TaAl (P-6m2) was studied in EAM (force field) (remark: doubtful: it relaxed to a cell whose proportions differ from the given one's by over 8%), where its energy relative to the CuPt type structure equals -2.47 meV/atom.
Within MS2, tetragonal TaCu (#129) (remark: doubtful: it includes the strain energy of another functional's geometry) is found to have an energy relative to the CuPt type structure of -140.3 meV/atom.